First-principles data

| formula | system | theory | remark | electron injection barrier at the electrode from which the polarization points away [eV] | Schottky barrier for electrons ΦBn (P toward the contact) [eV] | φBp at the interface where P points from the electrode into the film [eV] | p-type Schottky barrier with polarisation pointing towards the interface [eV] |
|---|---|---|---|---|---|---|---|
| a shorted capacitor of tetragonal (P4mm) BaTiO3 (001) between LaO-ended LaNiO3(001) electrodes | 17 cation planes thick, ending in TiO2, cubic perovskite LaNiO3 strained to fit the film, abrupt single-domain model | LDA on r²SCAN+rVV10 geometries | the same calculation in HSE06 missed its lab check; carriers spilled into the film in r2SCAN+rVV10, so barriers and fields reflect a pinned band edge, not the interface | 0.47 | -0.38 | 1.29 | 2.14 |